Formula, Space group, experiment, Method, Remark, Calculated bandgap energy [eV]
monoclinic digallium tritelluride, "Cc, No. 9", "Ga2Te3 (sphalerite, F-43m): band gap 1.35 eV (298 K)", DFT-LDA, doubtful, 0.59
rhombohedral Mg2CdZnO4, "R3m, No. 160", -, PBE0, -, 3.55